Computed values

## hexagonal ZnPo (P63mc)
PET-MAD-S 1.6 (machine-learned potential) results
G_VRH: 18.51 GPa
Hill Young's modulus EH: 48.44 GPa
energy difference ΔE with respect to the zincblende phase: 6.30 meV atom⁻¹
Poisson's ratio νH in the Hill approximation: 0.308
vL (polycrystal): 3.048 km/s
isotropic aggregate VS: 1.604 km/s

## monoclinic TiAu6In (C2/m)
optPBE-vdW results
volume: 18.4 Å³ per atom

## trigonal MgCdS2 (P3m1), +1% biaxial strain in the (10-10) plane
MS1 results
orientationally averaged effective hole mass (harmonic average): 0.605 m0
energy difference ΔE with respect to the unstrained lattice: 1.107 meV atom⁻¹
mean biaxial stress (tension positive): 0.873 GPa

## tetragonal NaGaS2 (I-42d)
r2SCAN results
calculated lowest direct band-gap energy E_dir: 3.284 eV

## monoclinic Au7Ni2In2 (C2/m)
r2SCAN results
avg. NN distance at the Ni site (11 neighbors): 2.917 Å

## tetragonal NpCu4Al8 (I4/mmm), +4.5% biaxial strain in the (001) plane
PBEsol results
energy difference ΔE with respect to the unstrained lattice: 40.88 meV atom⁻¹
mean biaxial stress (tension positive): 8.764 GPa

## tetragonal AgYF4 (P4/mmm)
LAK results
electron effective mass: 0.56 m0

## monoclinic Cd2Pb2Sb3P (C2)
PET-MAD-S 1.6 (machine-learned potential) results
G_VRH: 15.88 GPa
Hill Young's modulus EH: 42.22 GPa
Poisson's ratio νH in the Hill approximation: 0.329
vL (polycrystal): 3.132 km/s
isotropic aggregate VS: 1.580 km/s
Debye characteristic temperature from elastic data: 163.1 K

## orthorhombic CuCd2GaS4 (Pmn21)
PET-OMat-S (machine-learned potential) results
lowest ω_opt(Γ) (< 0 if imaginary): 45.03 cm-1

## orthorhombic TiSn3O8 (Immm), +1% biaxial strain in the (001) plane
rigid-ion Morse (force field) results
volume: 11.8 Å³ per atom

## tetragonal Hf5FeZn4 (P4/mmm)
PBEsol results
density of states within about 0.2 eV of the Fermi energy: 0.434 states/eV per atom
spin polarization near the Fermi level: 16.83 %
maximum atom-resolved spin moment: 0.853 μ_B
MAE (positive for easy axis): 0.017 meV atom⁻¹
magnetocrystalline anisotropy constant K (K > 0 for an easy axis): 0.159 MJ/m³
orbital magnetic moment of the most magnetic element: 0.034 μ_B

## tetragonal VPO5 (P42/mbc), +1% uniaxial strain along [001]
r2SCAN results
electron effective mass: 2.97 m0